Simulation summary

Task: estimate the PBEsol (partly with r2SCAN force constants) + T-matrix result for the point defect Mg<sub>In</sub> in ZB InAs (charge -1) (remark: not checked against measurements; the defect's scattering is probably a little low; a weak resonance can come from the cell's size; the change in the bonds probably reaches beyond the atoms calculated; the host's gap nearly or wholly closes in this functional).
Answer: resonance frequency for phonon scattering 2.2 THz